## the reaction cyclo[C(CH2CH3)(SiH2)CHCHCHCH]* → (EtCp)* + SiH2* on Ni/Si-terminated NiSi(111)
rev-vdW-DF2 results
remark: this method missed its lab check; a lower path, on which other bonds change too, may exist
forward activation barrier from the adsorbed reactant: 0.96 eV

## F-transfer step from adsorbed SiH3F to the Ir(211) surface, SiH3F* → SiH3* + F*
RPBE//rev-vdW-DF2 results
remark: the path may rise further; it probably has a faster way to split; only an estimate, as no saddle converged; a reactant or product has no intact minimum; further bonds break past the saddle; the reactant is unbound in this method, so this means little
forward activation barrier from the adsorbed reactant: 0.27 eV

## the reaction Mo(C6H6)(CO)3* → Mo(CO)3* + C6H6* on Mo(110)
r²SCAN+rVV10//rev-vdW-DF2 results
remark: the same calculation in rev-vdW-DF2 missed its lab check; it probably has a faster way to split; only an estimate, as no saddle converged
forward activation barrier from the adsorbed reactant: 1.13 eV
apparent activation energy relative to the gas-phase reactant: -4.73 eV

## reaction Al(C2H5)(dmap)* → Al(dmap)* + C2H5* on Al/Ni-terminated NiAl(110), dmap: 1-dimethylamino-2-propoxide
rev-vdW-DF2 results
remark: this method missed its lab check
forward activation barrier from the adsorbed reactant: 1.02 eV

## H-transfer step from adsorbed CH2CH to the Rh(111) surface, CH2CH* → CH2C* + H*
rev-vdW-DF2 results
remark: this method missed its lab check
forward activation barrier from the adsorbed reactant: 0.13 eV

## reaction cyclo[CH2CH2CH2CH2CHCH]* → cyclo[CH2CH2CH2CHCHCH]* + H* on Si-terminated TiSi(210) (axes b < c < a)
optB88-vdW//rev-vdW-DF2 results
remark: the same calculation in rev-vdW-DF2 missed its lab check
forward activation barrier from the adsorbed reactant: 0.76 eV
apparent activation energy relative to the gas-phase reactant: -0.14 eV

## CH3N(CH)CH2* dissociation into CH3NCH2* and CH* on the Al/Rh-terminated RhAl(110) surface
r²SCAN+rVV10//rev-vdW-DF2 results
remark: the same calculation in rev-vdW-DF2 missed its lab check
forward activation barrier from the adsorbed reactant: 1.34 eV

## the reaction Ru(PF3)4* → Ru(PF3)3* + PF3* on Ru/Si-terminated CsCl-type RuSi(110)
r²SCAN+rVV10//rev-vdW-DF2 results
remark: the same calculation in rev-vdW-DF2 missed its lab check; the saddle has no imaginary mode on a rigid slab
forward activation barrier from the adsorbed reactant: 0.01 eV